Calculated properties

Task: estimate the PBE0-D3(BJ) result for the gas-phase reaction ZnMe(nPr) → ZnHMe + propene (remark: not checked against measurements).
Answer: single-step enthalpy barrier at 298 K 179.3 kJ mol⁻¹ and single-step entropy of activation, ΔS‡, at 298 K and 1 bar -6 J/(mol K)

Task: estimate the r²SCAN ΔSCF result for a C–H defect pair (C_As–H_i) in CuAu-type In0.5Ga0.5As (In and Ga in alternate (001) planes (the real alloy is mostly random), charge 0, atom: C with 1 H at 1.11 Å, 1 Ga at 2.00 Å and 2 In at 2.22 to 2.23 Å, part of the defect) (remark: such values missed their lab check; one k-point can split like atoms by about 0.3 eV).
Answer: C 1s core-level binding energy shift relative to substitutional C on the As site in charge state -1 0.11 eV, initial-state term of ΔEB(C 1s) (reference: C on the As site, defect charge -1) -0.18 eV and final-state contribution to the C 1s core-level shift relative to C on the As site in charge state -1 0.29 eV